Simulation summary

Q: What does DFT-HSE06 give for aluminum on the hafnium site adjacent to a copper interstitial defect in monoclinic hafnium oxide (space group P2_1/c) (charge +3, spin 1/2, about C1 symmetry, nucleus: Hf with 7 O at 2.01 to 2.31 Å, 2.14 Å from the atom with the most spin) (remark: the isotropic part lacks core polarization)?
A: The isotropic hyperfine coupling constant of ¹⁷⁷Hf is -20.2 MHz and the ¹⁷⁷Hf anisotropic hyperfine parameter b (A∥ = a + 2b) is -0.75 MHz.

Task: estimate the DFT-r2SCAN result for Cl trapped at a vacancy of C in Ti2CN (space group I4_1/amd) (Cl among 6 Ti, 5 N and 7 C, with one N atom shifted from its lattice site to one of C, including vacancy formation, Cl obtained from HCl, H2 released, removed C referred to pure C) (remark: not checked against measurements).
Answer: dissolution energy neglecting zero-point vibrations 2.75 eV and E_sol (with ZPE) 2.77 eV

Q: What does LAK give for a Ti vacancy in a stack of amorphous ZrO2 between TiN(001) electrodes with 5.2 more O per nm² (interface 1, first electrode layer from the oxide, 5 nitrogen and 1 oxygen neighbours, N = 8.6×10¹³ cm⁻²) (remark: one site in one model; includes another atom's leaving its site; includes a wider rearrangement of the stack; not checked against measurements)?
A: The formation energy (EF = electrode Fermi level, μ_Ti from hcp Ti) is 3.90 eV.

Task: estimate the PBEsol on r2SCAN geometries result for Re on Hf's site at the I2 stacking fault on (0001) in hafnium (space group P6_3/mmc) (remark: not checked against measurements; a lower structure may be missing).
Answer: segregation energy at the site closest to the fault plane (negative = bound) -0.017 eV and ΔE_seg (most favorable site near the fault, negative = segregation favored) -0.189 eV

Task: estimate the rev-vdW-DF2 result for the reaction SiCl2* → SiCl* + Cl* on Si-terminated Mo3Si(110) precovered with 8.9 C per nm² (1.35 nm² cell) (remark: not checked against measurements; the surface itself rearranges; an adsorbed state may be short-lived; the layer rearranges into a higher form than its reference, and a lower one may exist; may include a further rebuilding of the surface).
Answer: energy of reaction with all species adsorbed separately -0.13 eV

Q: What does harmonic transition-state theory on optB88-vdW//rev-vdW-DF2 give for the reaction chd* → cyclo[CH2CHCHCHCHCH]* + H* on Ru(0001) precovered with 7.9 CO per nm² (1.02 nm² cell, chd: 1,3-cyclohexadiene) (remark: the same calculation in rev-vdW-DF2 missed its lab check on clean surfaces' barriers; may be too fast, as any rise to the separated fragments isn't counted)?
A: The log10 of the forward rate constant in s⁻¹ at 200 °C is 13.0, the log10 of the forward rate constant in s⁻¹ at 300 °C is 13.1 and the log10 of the forward rate constant in s⁻¹ at 400 °C is 13.1.

Q: What does DFT-HSE06 give for technetium on the gallium site in zinc-blende gallium phosphide (charge -1, spin 1/2, about C3v symmetry, nucleus: P with 4 Ga at 2.35 to 2.37 Å, 6.02 Å from the atom with the most spin, mean of 3 alike) (remark: the isotropic part lacks core polarization)?
A: The smallest-magnitude principal value of the ³¹P hyperfine tensor is 69.7 MHz, the ³¹P A-tensor principal component of second-largest magnitude is 70.5 MHz and the ³¹P principal hyperfine coupling constant (largest in magnitude) is 85.7 MHz.

Q: What does LAK on r2SCAN geometries give for an O atom (bonded to 3 In; 3.00 Å from the defect) at an O vacancy with one H 3.7 Å away (charge -1; as H on metal; the missing O was bonded to 2 In and 1 Ga; the metals nearest to the vacant site are In at 2.0 Å, In at 2.0 Å, In at 3.4 Å, In at 3.4 Å and In at 3.5 Å) in amorphous In-Ga oxide (In:Ga = 3:1) (remark: such values missed their lab check; a learned potential made the glass; metals trap two of the electrons, and in HSE06 such forms are almost never as stable as charge +1)?
A: The C_Q(¹⁷O) is 3.69 MHz.

Q: What does optB88-vdW//rev-vdW-DF2 give for the reaction Ni(iPr-amd)2* → Ni(CH3CH(CH3)NC(CH2)NCH(CH3)CH3)(iPr-amd)* + H* on Ni/Si-terminated NiSi(111) precovered with 3.9 I per nm² (1.54 nm² cell, iPr-amd: N,N'-diisopropylacetamidinate) (remark: the same calculation in rev-vdW-DF2 missed its lab check on clean surfaces' barriers; the barrier may be too high, as the path starts above the reactants' lowest state; it binds differently on the clean surface)?
A: The difference in gas-referenced transition-state energy between the covered and clean surfaces (covered − clean) is 2.60 eV.

Task: estimate the DFT-HSE06 result for hafnium on the aluminum site adjacent to oxygen on the nitrogen site in wurtzite aluminum nitride (space group P6_3mc) (charge -1, spin 1/2, about Cs symmetry, nucleus: O with 3 Al at 1.78 to 1.94 Å and 1 Hf at 2.08 Å, part of the defect, 2.08 Å from the atom with the most spin).
Answer: ¹⁷O A-tensor eigenvalue of smallest magnitude -2.88 MHz, ¹⁷O HFC principal value Aii (second largest in magnitude) 6.11 MHz, ¹⁷O A-tensor eigenvalue of largest magnitude 8.67 MHz and core-polarization contribution to the ¹⁷O isotropic hyperfine coupling constant 1.41 MHz

Q: What does r2SCAN+rVV10 give for wurtzite AlN with Li on 2.08% of the cation sites and Ti on 4.17% of the cation sites (stress-free, one quasi-random Al45Ti2LiN48 cell, uniform polarization reversal through the layered hexagonal structure) (remark: not checked against measurements)?
A: The polarisation switching barrier is 177.1 meV per formula unit, the energy of the switched state referenced to the as-built state, dopants staying on the same sites is -1.1 meV per formula unit and the spontaneous polarisation along c, taken as half the switched charge is 132.8 μC/cm2.

Task: estimate the HSE06 (partly with r2SCAN force constants) + T-matrix and Boltzmann transport result for Ce on Ga's site in ZnInGaO4 (space group R3m) (ordered model, charge +1, no free-carrier scattering, 1e20 defects/cm³, 300 K, relaxation-time approximation) (remark: the same calculation in r2SCAN missed its lab check on dopants that give free carriers; the defect's scattering is probably a little low; the real, disordered material conducts heat much less well).
Answer: phonon frequency at 50% cumulative lattice thermal conductivity 1.4 THz and phonon mean free path Λ corresponding to a normalized cumulative thermal conductivity of 50% 230 nm

Task: estimate the DFT-r2SCAN result for diffusion of the interstitial N in bulk NiAl (remark: this method missed its lab check).
Answer: migration barrier Em 0.54 eV

Q: What does optB88-vdW//rev-vdW-DF2 give for the reaction Al(N(CH3)2)(MeCp)* → Al(MeCp)* + N(CH3)2* on Al-terminated D023-ZrAl3(110) (remark: the same calculation in rev-vdW-DF2 missed its lab check)?
A: The barrier height from the adsorbed reactant to the transition state is 0.79 eV.

Task: estimate the DFT-r2SCAN result for interstitial B at the Σ9 (221)[1-10] symmetric tilt grain boundary in fluorite CoSi2 (A = 1.27 nm² per solute) (remark: not checked against measurements; it's nearly two separate defects in one place).
Answer: segregation energy from its most stable form, which pushes one Co off its site into an interstice, in bulk CoSi2 (negative if bound) (most stable site) -0.01 eV

Task: estimate the r2SCAN+rVV10 result for the Pd_5 cluster on a 1T-PtSe2 monolayer (lowest-lying isomer found, unreacted with the support) (remark: this method missed its lab check; rests on an intact structure that is metastable against reacting with the surface).
Answer: energy gain per atom on clustering of isolated adatoms (positive if clustering is favourable) 0.35 eV, adatom detachment energy (one atom, final state an isolated adatom) 0.51 eV, mean adsorption energy per atom relative to free atoms (positive = exothermic) 3.07 eV and fragmentation energy into adsorbed clusters of 3 and 2 atoms 0.80 eV

Task: estimate the B3LYP-D4/C-PCM result for the first TS in the aqueous-phase, H3PO4-promoted hydrolysis of the Si-O bond of SiGe modeled as the cluster SiH2(GeH3)-OH (3 further explicit waters, etchant at 1 mol/L, associative path; at this point: Si-O forms and H transfer).
Answer: d(Si–O) for the bond to the leaving group 1.743 Å, magnitude of the imaginary vibrational frequency 441 cm-1, forming Si–O bond distance 2.604 Å and angle between the forming bond and the leaving-group bond 173 deg

Task: estimate the r2SCAN with HSE06 band edges result for Co on Zr's site in ZrO2 (space group P42/nmc) (in the growth that favours it most, with chemical potentials relative to the elements of -1.77 eV for Co and -8.96 eV for Zr) (remark: not checked against measurements).
Answer: E_form at the VBM (q = -1) 4.12 eV, E_form at the VBM (q = -2) 6.62 eV, E_form at the VBM (q = -3) 12.32 eV and ΔHf (EF = E_VBM + Eg/2) 0.91 eV

Task: estimate the ωB97M-V/SMD//B3LYP-D4 result for the third transition state in the aqueous cleavage of the Zr-O bond of Zr(OH)3-OZr(OH)3 (a cluster model of ZrO2) by HF2⁻ (3 further explicit waters, etchant at 1 mol/L, a path on which the metal first binds the new group; at this point: Zr-O forms and Zr-O breaks).
Answer: Wiberg bond index of the Zr–O bond to the leaving group 0.09, central Zr atomic charge (IAO) 1.78 e, net atomic charge of the leaving O from IAO population analysis -0.86 e and Wiberg bond order (WBO) of the forming zirconium–oxygen bond 0.27

Task: estimate the ωB97X-D3(BJ) result for gaseous TiCl3(hmds) (name: (bis(trimethylsilyl)amido)trichlorotitanium).
Answer: zero-point energy correction 6.434 eV

Q: What does PBEsol on HSE06 geometries give for gold at a substitutional site adjacent to a lithium interstitial defect in diamond cubic silicon (charge +1, spin 3/2, about C3v symmetry, nucleus: Si with 3 Si at 2.34 Å and 1 Au at 2.42 Å, 2.42 Å from the atom with the most spin) (remark: the ground state is unsure; the isotropic part lacks core polarization)?
A: The Si-29 contact hyperfine constant is -8.42 MHz and the axial spin-dipolar term b of the ²⁹Si A-tensor (A∥ = a_iso + 2b) is -7.17 MHz.

Task: estimate the RPBE ΔSCF on r2SCAN+rVV10 geometries result for a Cl atom (bonded to Al and 2 Ru of the surface) of reacted TaCl5 (split into Cl4Ta (on Al and Ru) and Cl (on Al and Ru)) on RuAl(110) (clean surface) (adsorbed at an areal density of 1.00/nm²) (remark: not checked against measurements; other products may be lower).
Answer: ΔEB(Cl 2p3/2) + Φ(adsorbate-free surface), relative to the average over 5 Cl bonded to Ta in gaseous TaCl5 -2.35 eV

Task: estimate the DFT-HSE06 result for a V_O–F pair near the amorphous Al2O3/β-Ga2O3(-201) heterointerface (z = 3.1 Å into amorphous Al2O3, with z = 0 at interface 1) (remark: one site in one model; not checked against measurements).
Answer: fluorine binding energy (positive when bound, relative to the free atom) for a charge-conserving reaction at q = +1 7.30 eV

Q: What does B2GP-PLYP-D3(BJ)//ωB97X-D3(BJ) give for the gas-phase dissociative electron attachment e⁻ + ScPhCl2 → ScCl2⁻ + Ph (remark: not checked against measurements)?
A: The minimum energy thermochemically required for the reaction at 0 K is 2.07 eV.

Task: estimate the harmonic transition-state theory on optB88-vdW//rev-vdW-DF2 result for MoF6* + H* ⟶ MoF5* + HF* over the Si-terminated tetragonal-phase MoSi2(112) slab precovered with 7.3 H atoms per nm² (A = 1.24 nm²) (remark: the same calculation in rev-vdW-DF2 missed its lab check on clean surfaces' barriers; the layer rearranges into a higher form than its reference, and a lower one may exist; a ligand has nearly left the adsorbed molecule; a lower path, on which other bonds change too, may exist; may be too fast, as any rise to the separated fragments isn't counted).
Answer: 200 °C forward rate constant per site at unit coverages, log10(k/s⁻¹) -13.1, 300 °C forward rate constant per site at unit coverages, log10(k/s⁻¹) -8.3 and 400 °C forward rate constant per site at unit coverages, log10(k/s⁻¹) -4.9

Task: estimate the r2SCAN+rVV10 result for one HF molecule in GeS2 glass (at one cell's bottleneck, in a ring of 8 Ge and 8 S atoms, centred 2.41 Å from the nearest atom of the undisturbed glass, closest contact H to S 1.97 Å, at the transition state) (remark: a learned potential made the glass).
Answer: net charge of the molecule from Bader analysis -0.09 e, length of the intramolecular bond (r_intra) 0.959 Å, greatest distance moved by any atom of the glass 0.51 Å and host strain energy 0.21 eV

Task: estimate the harmonic transition-state theory on rev-vdW-DF2 result for the reaction CH2CHCHCH2* + O* → CH2CHCHCH* + OH* on the Ir(100) surface (remark: this method missed its lab check on barriers).
Answer: 200 °C forward rate constant per site at unit coverages, log10(k/s⁻¹) 4.3, 300 °C forward rate constant per site at unit coverages, log10(k/s⁻¹) 5.7, 400 °C forward rate constant per site at unit coverages, log10(k/s⁻¹) 6.7 and log10 kb (s⁻¹ per site, unit coverages) at 300 °C 3.3

Q: What does DFT-HSE06 give for arsenic on the oxygen site in bixbyite indium oxide (overall spin moment 0 μB when the defect charge is +5, 1 μB when it is +4, metastable arrangement when it is +5) (remark: it has rearranged away from the named sites; one charge is never the lowest (negative U); an unsure charge correction; from an extrapolated curve; such values missed their lab check)?
A: The lattice relaxation energy in charge state +4, starting from the relaxed structure of charge state +5 is 1.93 eV.

Task: estimate the HSE06 + one-dimensional multiphonon theory result for F on C's site next to a vacancy of C in 4H-SiC (space group P63mc) (on the quasi-cubic site of C and the quasi-cubic site of C, net spin 0 μB at charge +1 and 1 μB at charge 0, in a metastable form at charge +1) (remark: one vibration describes it poorly; other routes probably dominate; such values missed their lab check badly, and real capture can be far faster).
Answer: hole-capture cross section of the 0 charge state at 300 K, direct multiphonon process 6.6e-24 cm², hole-capture cross section of the 0 charge state at 150 K, direct multiphonon process 4.8e-24 cm², hole-capture cross section of the 0 charge state at 450 K, direct multiphonon process 1.3e-23 cm², direct multiphonon rate coefficient for hole capture at T = 300 K into the defect with initial charge q = 0 6e-17 cm³/s and activation energy of the hole capture cross section near 300 K for charge state 0 0.03 eV

Q: What does HSE06 on r2SCAN+rVV10 geometries give for cubic zinc-blende GaN with 8.33% of the cations substituted by Mg and 8.33% by Ge (no applied stress, one SQS realization with cell contents Ga40Mg4Ge4N48) (remark: not checked against measurements)?
A: The energy relative to the wurtzite phase is 3.9 meV per formula unit.

Q: What does r2SCAN+rVV10 give for 1L GaInSe3 (α-In2Se3 prototype, bottom→top Se-Ga-Se-In-Se) (polar form = fourfold metal below, reversed form = fourfold metal above, evaluated at the polar form's lattice) (remark: not checked against measurements)?
A: The minimum Ga–Se distance for 6-fold coordinated Ga is 2.56 Å, the d_max(Ga–Se) for 6-coordinated Ga is 2.75 Å, the minimum In–Se distance for 4-fold coordinated In is 2.51 Å and the d_max(In–Se) for 4-coordinated In is 2.61 Å.

Task: estimate the ωB97X-D3(BJ) result for the transition state of the gas-phase protolysis Al(CH3CH(CH3)O)(CH3)2 + CH3CH2OH → Al(CH3CH(CH3)O)(CH3CH2O)(CH3) + CH4 (along the singlet reaction coordinate).
Answer: Al···C separation in the bond undergoing cleavage 2.14 Å, Mayer bond order of the breaking Al–C bond 0.67, H···O separation in the bond undergoing cleavage 1.19 Å, Mayer bond order of the breaking H–O bond 0.45, forming Al–O bond length 1.86 Å and Mayer bond order between the bond-forming Al and O atoms 0.64